DFT results

Within ωB97M-V//ωB97X-D3(BJ), the gas-phase reaction Ru(C2H5)Cp(CO) + Si(OH)(NH2)3 → RuH(OSi(NH2)3)(C2H5)Cp(CO) (second reactant: a molecular model of a silanol on nitride; surface modeled: silicon nitride) (remark: not checked against measurements) is found to have a ΔH‡(298 K) relative to separated reactants on the singlet surface of 86.4 kJ/mol.
The reaction F(g) → F(surface) on initially unpassivated GaN(10-10) with fluorine adsorbed to an areal density of 2.0 atoms/nm² (A = 0.99 nm² per surface cell) was studied in HSE06//r2SCAN+rVV10 (remark: not checked against measurements), where its mean reaction energy between zero coverage and this coverage equals -3.66 eV.
An O atom (bonded to H and C; donating an H bond to F) of intact adsorbed acetic acid on F/a-Al₂O₃ at 7.2 F atoms nm⁻² (θ = 0.90 nm⁻²) was studied in r2SCAN ΔSCF on r2SCAN+rVV10 geometries (remark: not checked against measurements; one small patch, and a learned potential made the glass; the surface is metastable, as it has a lower form), where its BE(O 1s) − BE(O 1s of O bonded to H and C in gaseous AcOH) equals 1.02 eV, its initial-state part of the O 1s shift (relative to O bonded to H and C in gaseous AcOH) equals 2.10 eV and its final-state (screening) part of the O 1s shift (relative to O bonded to H and C in gaseous AcOH) equals -1.08 eV.
Within scalar-relativistic CCSD(T), the isolated neutral Mo–I diatomic system (collision: head-on, energy: CM frame, electronic state: lowest found) (remark: not checked against measurements) is found to have a turning-point distance for a collision energy of 1 eV of 2.049 Å, a turning-point distance for a collision energy of 3 eV of 1.961 Å, a turning-point distance for a collision energy of 10 eV of 1.782 Å, a turning-point distance for a collision energy of 30 eV of 1.547 Å, a turning-point distance for a collision energy of 100 eV of 1.249 Å and a turning-point distance for a collision energy of 300 eV of 0.973 Å.
the second intermediate in the aqueous oxidation of the In-P bond of In(OH)2(H2O)-PH2 (a cluster model of InP) by HO2⁻ (3 further explicit waters, etchant at 1 mol/L, multistep oxidation; at this point: with the bond whole and a new group other than water on the metal after the oxidant has split) was studied in ωB97M-V/SMD//B3LYP-D4, where its Wiberg bond index of the In–P bond to the leaving group equals 0.65, its intrinsic atomic orbital (IAO) charge on the In center equals 1.35 e and its net atomic charge of the leaving P from IAO population analysis equals 0.83 e.
one HCl molecule on free-standing graphene with a ten-atom hole (two fused rings) whose 8 rim atoms each carry one H was studied in RPBE-D3(0) on r2SCAN+rVV10 geometries (remark: r2SCAN+rVV10 missed its lab check on the few such cases measured; partly strain, at r2SCAN+rVV10's lattice constant), where its ΔE‡ for passage through the sheet from the physisorption well equals 0.21 eV.
A substitutional F impurity at the C site in 4H-silicon carbide (4H polytype, charge 0, spin 1/2, on the quasi-cubic site of C, about Cs symmetry, nucleus: C with 4 Si at 1.83 to 1.89 Å, 1.83 Å from the atom with the most spin, mean of 2 alike) was studied in r2SCAN on HSE06 geometries, where its Voronoi atomic spin population ρ equals 0.029 electrons.
Within ωB97M-V/SMD//B3LYP-D4, hydrolytic cleavage of the silicon–oxygen bond of the SiO₂ model compound Si(OSiH₃)(OH)F-OSiH₃ by H2O in an aqueous medium (3 additional explicit water molecules, pure water, associative mechanism) (remark: this method missed its lab check) is found to have a Gibbs energy ΔG of the post-reactive complex relative to the reactants at infinite separation (25 °C) of 20.7 kJ/mol.
Within r2SCAN+rVV10, an unsupported 5-cation-layer Hf₀.₅Zr₀.₅O₂ (111) slab cleaved from the monoclinic P21/c phase (Hf/Zr alternating plane by plane, after adsorption of 3 NH₃ per side per 49 Å² cell) (remark: not checked against measurements; sensitive to the arrangement of H) is found to have a mean QTAIM charge of the cations in cation plane 1 from the surface with the higher vacuum level of 2.64 e, a mean QTAIM charge of the cations in cation plane 2 from the surface with the higher vacuum level of 2.66 e, a mean QTAIM charge of the cations in cation plane 3 from the surface with the higher vacuum level of 2.66 e, a mean QTAIM charge of the cations in cation plane 4 from the surface with the higher vacuum level of 2.66 e and a mean QTAIM charge of the cations in cation plane 5 from the surface with the higher vacuum level of 2.63 e.
Within r2SCAN on HSE06 geometries, a substitutional Si impurity at the Ga site complexed with an In vacancy in IGZO (InGaZnO₄) (No. 10) (Ga and Zn ordered in rows, charge -1, spin 1/2, on the In site with 6 O at a mean 2.19 Å, about C1 symmetry, nucleus: In with 6 O at 2.14 to 2.24 Å, 5.06 Å from the atom with the most spin) (remark: the isotropic part lacks core polarization) is found to have an indium-115 isotropic HFC constant of -6.33 MHz and a ¹¹⁵In anisotropic HF coupling A_aniso (A∥ = A_iso + 2A_aniso) of 0.27 MHz.
Within RPBE//rev-vdW-DF2, the dissociation of CH₃NH₂* into CH₂NH₂* and H* on N-terminated ε-TaN(10-11) (remark: not checked against measurements) is found to have a reaction energy at infinite separation of the adsorbed species of -0.39 eV.
A loss peak (mostly the O-H stretch of hydrogen-bonded OH bonded to Si) in the infrared difference spectrum (after less before, reacting groups only, field normal to the surface, 20 cm-1 line width) of the step O-H* + O-SiCl3* → (O)2SiCl2* + HCl (earlier: SiCl4 binds at O-H and loses Cl as HCl) on a-SiO₂ terminated by OH at an areal density of 4.1 nm⁻² (A_cell = 1.5 nm²) was studied in r2SCAN+rVV10 (remark: such values missed their lab check in r2SCAN+rVV10; one small patch, and a learned potential made the glass; the product may have lower forms), where its harmonic normal-mode frequency equals 3745 cm⁻¹.
Pt(CH₃)₂ + SiH₂Cl₂ → PtH(SiHCl₂)(CH₃)₂ (gas phase, oxidative addition) was studied in collision-limit rate theory on CCSD(T)//ωB97X-D3(BJ) (remark: the same calculation in ωB97M-V missed its lab check on rates; no saddle was found, and the real rate may be far lower; a species has a lower, rearranged form; may be far slower at low pressure; the bond is only partly broken in the product), where its log10 of an upper bound on the high-pressure-limit rate coefficient in cm³ molecule⁻¹ s⁻¹ at 100 °C equals -9.6, its log10 of an upper bound on the high-pressure-limit rate coefficient in cm³ molecule⁻¹ s⁻¹ at 200 °C equals -9.5, its log10 of an upper bound on the high-pressure-limit rate coefficient in cm³ molecule⁻¹ s⁻¹ at 300 °C equals -9.5 and its log10 of an upper bound on the high-pressure-limit rate coefficient in cm³ molecule⁻¹ s⁻¹ at 400 °C equals -9.4.
Within HISS + transition-state theory with a kT/h prefactor, an O dangling bond (backed by one Ge) near the interface of GeO2 on Ge(001) (5.0 Å into the amorphous GeO2 from interface 2, total charge 0, reaction: O-H → bare O + H on a nearby anion) (remark: one path at one site in one model; not checked against measurements) is found to have a common logarithm of the forward rate coefficient in s⁻¹, with zero-point correction, at 125 °C of -13.1 and a common logarithm of the forward rate coefficient in s⁻¹, with zero-point correction, at 400 °C of -2.2.
The model's 39 N atoms bonded to six Ti in the electrode in a stack of amorphous Al2O3 between TiN(001) electrodes with 5.2 more O per nm² was studied in PBEsol on r2SCAN geometries (remark: atoms' shifts narrowly missed their lab check; one small model of the interface; the stack has a lower, rebuilt form), where its mean ΔEB(N 1s) (initial state, relative to the electrode-interior mean) equals -0.16 eV, its minimum initial-state N 1s core-level shift relative to the mean line inside the electrode equals -0.40 eV and its maximum initial-state N 1s binding energy minus the mean value inside the electrode equals 0.05 eV.
Within RPBE on r2SCAN+rVV10 geometries, a hexagonal wurtzite Al₀.₆₇Sc₀.₃₃N(0001) slab between the Ti-terminated (111) surfaces of two TiN electrodes shorted together (film thickness 10 cation planes, less abundant cation ordered in zigzag chains, rock-salt-structured TiN strained in-plane to match the film, atomically sharp interfaces, single-domain state) (remark: the same calculation in r2SCAN+rVV10 missed its lab check; the electrode is strained by up to 5.6%; includes any change in the interface's bonding) is found to have an electron barrier change ΔΦn upon polarization switching (away from the electrode minus toward it) of -1.01 eV.